Calculated properties

HSE03 run on CaAu3Sn3 (space group P21/m) finished: density of electronic states g(E) within roughly 0.4 eV on either side of the Fermi level = 0.356 states/eV per atom
hybrid DFT (HSE06) run on CaIr2O6(10-11) slab (space group P-31m), film 6.6 angstroms in thickness (remark: doubtful: it includes the strain energy of another functional's geometry) finished: surface energy σ = 0.82 J/m2
optB88-vdW run on Au2Zn2In(101) slab (space group I4/mmm), film 10.7 angstroms in thickness finished: electron work function = 4.53 eV
hybrid DFT (HSE06) run on RhPt2 (space group I41/amd) (remark: doubtful: it includes the strain energy of another functional's geometry) finished: E_f = 0.00 eV/atom
hybrid DFT (HSE06) run on Ir4CuGa3 (space group I4/mmm) finished: calculated E_gap = 0.00 eV
r2SCAN+SOC run on L12 TiPt3 (space group Pm-3m), Nb substituting for Ti, 1 in 8 (remark: doubtful: it includes the strain energy of another functional's geometry) finished: ΔE_sub = 1.36 eV
B1WC run on H3Sn2PCO3Cl2 (space group P-1), As substituting for C, 1 in 4 finished: calculated largest spacing between adjacent energy levels near the Fermi level = 1.689 eV, calculated E_gap (HOMO-LUMO) = 1.279 eV, total spin magnetic moment of the cell = 1 μB, maximum local spin moment = 0.149 μB
DFT (PBEsol) run on Hg6TeSSe4 (space group Cm) finished: Hill-averaged shear modulus G_H = 13.78 GPa, Young's modulus E in the Hill approximation = 37.87 GPa, maximum phonon frequency at Γ (simulation cell) = 244.8 cm^-1, formation energy referenced to the Cmc21 phases of Hg3SSe2 and Hg3TeSe2 = 4.747 meV/atom, polycrystalline Poisson's ratio ν (Hill average) = 0.374, polycrystalline longitudinal elastic wave velocity v_l = 2.941 km/s
SevenNet-0 (machine-learned potential) run on VCr2Rh5 (space group I4/mmm) finished: E_f = -0.20 eV/atom
DFT (r2SCAN) run on HfTaAl4 (space group F-43m), Zr_Hf, 1 out of 4 finished: density of electronic states g(E) within roughly 0.4 eV on either side of the Fermi level = 0.437 states/eV per atom
DFT (PBEsol) run on Hf2CrMn3 (space group R-3m), neutral Mn vacancy, 24-atom cell (remark: doubtful) finished: density of electronic states g(E) within roughly 0.4 eV on either side of the Fermi level = 1.111 states/eV per atom, total spin magnetic moment of the cell = 3.33 μB, maximum local spin moment = 0.652 μB
hybrid DFT (HSE06) run on Zr5AlSb3 (space group P63/mcm), neutral Vac_Al, 36-site supercell finished: density of electronic states g(E) within roughly 0.4 eV on either side of the Fermi level = 0.444 states/eV per atom
DFT (LDA) run on UPd2Al3 (space group P6/mmm), neutral Al vacancy, 36-atom cell (remark: not the ground state) finished: density of electronic states g(E) within roughly 0.4 eV on either side of the Fermi level = 1.458 states/eV per atom, spin polarization near E_F = 58.35 %, total spin magnetic moment of the cell = 11.52 μB, maximum local spin moment = 1.793 μB
hybrid DFT (HSE06) run on LaZn5Ga2(100) slab (space group Immm), film 10.1 angstroms in thickness (remark: doubtful) finished: density of electronic states g(E) within roughly 0.2 eV on either side of the Fermi level = 0.327 states/eV per atom
DFT (r2SCAN) run on Au3In4Sn2 (space group I-4m2), neutral Vac_Au (next to 4 In and 4 Sn), 45-site supercell finished: mean outward NN displacement Δr around the defect = -0.165 angstrom, largest displacement of a host atom = 0.184 angstrom
hybrid DFT (HSE06) run on Sr2CdO3 (space group Immm) finished: calculated largest spacing between adjacent energy levels near the Fermi level = 3.238 eV, calculated E_gap (HOMO-LUMO) = 3.238 eV
DFT (PBEsol) run on ZrCo2P2, (100)-oriented film, thickness t ≈ 7 Å (ordered-cell indices), Cu substitution at the outermost Co sites finished: average nearest-neighbour interatomic distance = 2.301 angstrom, thickness excluding van der Waals radii = 5.730 angstrom, d_NN between a substituted site and the rest of the film = 2.211 angstrom
DFT (r2SCAN) run on LiZn2GaO4 (space group I-42m), neutral Vac_Zn, pure-element reservoirs, 32-atom supercell finished: defect formation energy = 6.33 eV
DFT (LDA) run on common salt (space group Immm), at a (110) biaxial strain of +0.75% finished: calculated largest spacing between adjacent energy levels near the Fermi level = 4.698 eV, calculated E_gap (HOMO-LUMO) = 4.698 eV; vs measured: unstrained NaCl (Fm-3m): band gap 8.97 eV
DFT (LDA) run on Sr2CoPdN (space group P4/mmm), K substituting for Sr, 1 in 12 (remark: doubtful: it includes the strain energy of another functional's geometry) finished: ΔE_sub = 2.00 eV
hybrid DFT (HSE06) run on scheelite strontium tungsten oxide(101) slab (space group I41/a), film 4.9 angstroms in thickness finished: calculated lowest direct bandgap = 6.380 eV
hybrid DFT (HSE06) run on RuCoNi(100) slab (space group C2/m), film 10.5 angstroms in thickness finished: density of electronic states g(E) within roughly 0.2 eV on either side of the Fermi level = 0.349 states/eV per atom, spin polarization near E_F = -12.69 %, maximum local spin moment = 2.167 μB
hybrid DFT (HSE06) run on Ge2SbTe4(110) slab (space group C2/m), film 11.6 angstroms in thickness (remark: doubtful: it includes the strain energy of another functional's geometry) finished: surface energy σ = 0.14 J/m2
MS1 run on NbPd(100) slab (space group C2/m), film 18.1 angstroms in thickness (remark: doubtful: it includes the strain energy of another functional's geometry) finished: surface energy σ = 1.95 J/m2